Computed values

NH2/NH-terminated β-Si3N4(0001) (6.0 NH2 nm⁻², 6.0 NH nm⁻²), band of the twist of NH2 bonded to Hf and N (mixed with the rock of NH2 bonded to Hf and N; bend of NH bonded to Hf and N; one mode per cell) at the reacting site after the step N-HfCl3* + N2H4 → N-HfCl2(NHNH2)* + HCl (earlier: HfCl4 binds at N-H and loses Cl as HCl), 1.5 nm² surface cell by r²SCAN+rVV10 (remark: such values missed their lab check in r2SCAN+rVV10; the product may have lower forms) -> harm. freq. 1160 cm⁻¹, harmonic frequency ω of the deuterated analog (D for H) 861 cm⁻¹
α-cristobalite SiO2(101) slab bearing 4.9 single silanols (≡Si-OH) per square nanometer of surface, band of the bend of HfH bonded to two Cl and two O (mixed with the motion of the slab's own bonds; Si-O stretch of OH bonded to Hf and Si; one mode per cell) at the reacting site after the step O-HfCl3* + H2 → O-HfHCl2* + HCl (earlier: HfCl4 binds at O-H and loses Cl as HCl), 1.6 nm² surface cell by HSE06-D3(BJ) (remark: such values missed their lab check in r2SCAN+rVV10; the product may have lower forms; less sure, as it couples to atoms that were held) -> harm. freq. 757 cm⁻¹
bare Rh(111), band of the rock of CH3 bonded to Al and Rh (the lower in wavenumber of 2 such; one mode per cell) at the reacting site after the step AlMe3 → AlMe2* + Me*, 1.0 nm² cell by rev-vdW-DF2 (remark: such values missed their lab check in r2SCAN+rVV10; the product may have lower forms) -> harm. freq. 584 cm⁻¹
zincblende Si0.5Ge0.5, F–Sb complex (F_i–Sb_Si), an ordered alloy, charge 0, Cs symmetry, local vibrational mode: the 3rd highest of 5 found about its light atoms, in a phonon gap by HSE06 at r²SCAN's lattice (remark: its lab check passed, but had no case like this; the defect has a further local mode, which wasn't calculated) -> harmonic frequency calculated in the 64-atom host supercell with one k-point 280 cm⁻¹
otherwise hydrogen-covered silicon (110) face, band of the antisymmetric Ge-Cl stretch of Cl bonded to Ge (2 modes per cell) at the reacting site after the step GeCl4(g) → GeCl3* + Cl* (at two bonded surface atoms (bare Si and bare Si)), 1.3 nm² surface cell by rev-vdW-DF2 (remark: the product may have lower forms) -> intensity-weighted band center in the harmonic approximation 376 cm⁻¹
monoclinic Ga2O3, Si–C complex (Si_Ga–C_O), charge 0, at a 3-fold site of O and a 4-fold site of Ga, C1 symmetry, local vibrational mode: the 3rd highest of 4 by RPBE at r²SCAN's lattice (remark: its lab check passed, but had no case like this; may lie within the host's longitudinal optical band) -> harm. freq. 829 cm⁻¹
a-InGaZnO4 terminated by OH at an areal density of 6.9 nm⁻², band of the bend of OH bonded to Ga and In (the lower in wavenumber of 2 such; one mode per cell) at the reacting site before the step O-H* + Si(OEt)4 → O-Si(OEt)3* + EtOH, 1.2 nm² surface cell by rev-vdW-DF2 (remark: such values missed their lab check in r2SCAN+rVV10; one small patch, and a learned potential made the glass; less sure, as it couples to atoms that were held) -> harm. freq. 392 cm⁻¹
wurtzite AlN (space group P6_3mc), N on the Al site, charge +3, Cs symmetry, local vibrational mode: the highest of 2, mainly a stretch of N-N by PBEsol at r²SCAN's lattice -> harm. freq. 1090 cm⁻¹
adsorbate-free Ge(100) with tilted dimers in a p(2×2) arrangement, band of the antisymmetric C-H stretch of CH3 bonded to N (the lower in wavenumber of 2 such; 2 modes per cell) at the reacting site after the step Hf(NMe2)4 → Hf(NMe2)3* + NMe2*, 1.3 nm² surface cell by PBEsol (remark: another conformer than in r2SCAN+rVV10; the product may have lower forms) -> intensity-weighted band center in the harmonic approximation 2906 cm⁻¹
clean (111) surface of iridium, band of the C-C stretch of CH bonded to two C and Ir (mixed with the bend of CH bonded to two C and Ir; the 2nd highest in wavenumber of 3 such; one mode per cell) at the reacting site after the step RuCp2 → Ru(C5H5)* + C5H5*, 1.0 nm² surface cell by rev-vdW-DF2 (remark: such values missed their lab check in r2SCAN+rVV10; the product may have lower forms) -> harm. freq. 1242 cm⁻¹
rhombohedral LaAlO3 (space group R-3c), H–H complex (H_i–H_i), charge 0, Ci symmetry, local vibrational mode: the highest of 5, mainly a stretch of H-H by PBEsol at r²SCAN's lattice -> harm. freq. 3682 cm⁻¹
bixbyite Y2O3, Si–F complex (Si_Y–F_O), charge +2, C1 symmetry, local vibrational mode: the 2nd highest of 4 by RPBE at r²SCAN's lattice (remark: its lab check passed, but had no case like this) -> harm. freq. 756 cm⁻¹
clean (111) surface of copper, band of the Mo-Cl stretch of Cl bonded to Mo (one mode per cell) at the reacting site after the step MoO2Cl2 → MoO2Cl* + Cl*, 0.9 nm² surface cell by r²SCAN+rVV10 (remark: such values missed their lab check in r2SCAN+rVV10; the product may have lower forms) -> harm. freq. 420 cm⁻¹
hydroxylated α-Al2O3(0001), with 15.3 bridging OH per nm², band of the C-H stretch of CH bonded to two C (5 modes per cell) at the reacting site after the step O-H* + SiPh(OMe)3 → O-SiPh(OMe)2* + MeOH, 1.4 nm² cell by r²SCAN+rVV10 (remark: such values missed their lab check in r2SCAN+rVV10; the product may have lower forms) -> intensity-weighted band center in the harmonic approximation 3162 cm⁻¹, ν_anh (Morse estimate) 3035 cm⁻¹, harmonic frequency ω of the deuterated analog (D for H) 2340 cm⁻¹
hydroxyl-terminated monoclinic HfO2(-111) with 2.3 terminal and 2.3 bridged OH per nm², band of the antisymmetric Hf-O stretch of OH bonded to two Hf (one mode per cell) at the reacting site after the step O-H* + HfI4 → O-HfI3* + HI, 1.3 nm² surface cell by rev-vdW-DF2 (remark: such values missed their lab check in r2SCAN+rVV10; the product may have lower forms; less sure, as it couples to atoms that were held) -> harm. freq. 447 cm⁻¹
Cu2O (space group Pn-3m), Cl on O's site next to interstitial H, charge -2, C1 symmetry, local vibrational mode: the highest of 3, mainly a stretch of Cu-H by HSE06 at r²SCAN's lattice (remark: the structure may be metastable in r2SCAN) -> harm. freq. 1652 cm⁻¹